At the DFT-r2SCAN level, Ba2Mg3In2 (space group C2/m) shows a per-atom electron population of the occupied Ba(5p) states of 6.0, an occupied Ba 5p band center relative to the Fermi level of -14.13 eV, a per-atom electron population of the occupied In(5s) states of 1.7, an occupied In 5s band center relative to the Fermi level of -5.38 eV, a per-atom electron population of the occupied In(5p) states of 3.5 and an occupied In 5p band center relative to the Fermi level of -1.64 eV.

According to DFT-r2SCAN, ZnScCrS4 (space group Imma) has an average net Bader charge per Zn atom of 1.00 e, an average net Bader charge per Sc atom of 1.88 e, an average net Bader charge per Cr atom of 1.44 e and an average net Bader charge per S atom of -1.08 e.

At the DFT-r2SCAN level, Ba3Pt2InO9 (space group P63/mmc) shows a shortest Pt–O bond length of 1.98 Å, a shortest In–O bond length of 2.11 Å and a shortest Ba–O bond length of 2.92 Å.

According to r2SCAN+rVV10 shifted to the HSE06 gap, triarsenic acid (space group P-1) has a n(0) of 1.70, an ε_inf of 2.90, a 589 nm refractive index of 1.72, a birefringence in the long-wavelength limit of 0.072, an optical birefringence at 589 nm of 0.075 and an Abbe value of 55.

At the DFT-r2SCAN level, Ti3WAl2 (space group P4/mmm) shows a net spin moment of 0.00 μB/atom.

According to DFT-r2SCAN, LaYIrPd (space group F-43m) has a per-atom electron population of the occupied Ir(5d) states of 8.1, an occupied Ir 5d band center relative to the Fermi level of -2.49 eV, a per-atom electron population of the occupied Pd(4d) states of 9.3 and an occupied Pd 4d band center relative to the Fermi level of -3.38 eV.

At the r2SCAN shifted to the HSE06 gap level, Cu[B(OH)4]Cl (space group P4/n) shows an ordinary refractive index at 589 nm of 1.69 and a refractive index along the c axis at 589 nm of 1.60. In the lab, it shows a refractive index of 1.691 (bandylite, at 589 nm, in the basal plane) and a refractive index of 1.641 (bandylite, at 589 nm, along c).

According to DFT-r2SCAN, Pd2OF2 (space group I41/amd) has a ΔH_f of -0.97 eV per atom.

At the r2SCAN+rVV10 level, C12H8CuI2N2O4 (space group P21/c) shows a magnitude of e²qQ/h at the Cu site of 24.3 MHz, a position of the highest-frequency peak in the copper NQR spectrum of 12.5 MHz, a zz component of the I electric-field-gradient tensor in its principal axis system of 134 ×10²¹ V/m², an EFG asymmetry (I) of 0.02, a magnitude of e²qQ/h at the I site of 2235 MHz and a position of the highest-frequency peak in the iodine NQR spectrum of 670 MHz.

At the r2SCAN+rVV10 level, La4AsP2Te (space group P2/m) shows an orbital-resolved DOS at E_F for Te 5p (eV⁻¹ per Te atom) of 0.053.

At the r2SCAN+rVV10 level, MnI2Br5 (space group I4) shows a net spin moment of 0.00 μB/atom.

At the DFT-r2SCAN level, ScPd12Sn3 (space group P4/mmm) shows a per-atom electron population of the occupied Sn(5p) states of 2.4 and an occupied Sn 5p band center relative to the Fermi level of -4.31 eV.

According to r2SCAN+U, Sr4Fe2WMoO12 (space group P-1) has a mean Sr Bader volume of 15.7 Å3, a mean Fe Bader volume of 7.5 Å3, a mean W Bader volume of 8.4 Å3, a mean Mo Bader volume of 9.8 Å3 and a mean O Bader volume of 12.7 Å3.

At the r2SCAN+rVV10 level, La4Bi2Sb (space group I-42d) shows a per-atom electron population of the occupied La(5d) states of 2.1, an occupied La 5d band center relative to the Fermi level of -2.05 eV, a per-atom electron population of the occupied La(4f) states of 0.1, an occupied La 4f band center relative to the Fermi level of -1.66 eV, a per-atom electron population of the occupied Bi(6s) states of 1.6 and an occupied Bi 6s band center relative to the Fermi level of -10.92 eV.

At the r2SCAN+rVV10 level, SrEuAu2Sb2 (space group P-3m1) shows a mean Sr Bader volume of 19.7 Å3, a mean Eu Bader volume of 20.6 Å3, a mean Au Bader volume of 28.7 Å3 and a mean Sb Bader volume of 32.1 Å3.

According to DFT-r2SCAN, Rh3ZnIn3 (space group R-3m) has a μ_Rh of 0.16 μ_B.